compound, symmetry, case, method, remark, result
amorphous HfO2 with 6.7 F per nm², -, "F atom (bonded to Si) of intact adsorbed SiF4, coverage 0.84 per nm²", HSE06 ΔSCF on r2SCAN+rVV10 geometries, "not checked against measurements; one small patch, and a learned potential made the glass; the surface is metastable, as it has a lower form; a bond of the surface opens", F 1s core-level shift (CLS) from the line of F bound to Si in gas-phase SiF₄ -2.52 eV
alpha-Al₂O₃, R-3c, "fluorine dopant on an oxygen site paired with a zinc dopant on an aluminum site, charge -2, atom: F with 3 Al at 1.77 to 2.29 Å, 3 O at 2.16 to 2.29 Å and 1 Zn at 2.17 Å, part of the defect", PBEsol ΔSCF on r2SCAN geometries, "such values missed their lab check, which had only other elements", ΔE_B(F 1s) relative to F_O (q = +1) -4.34 eV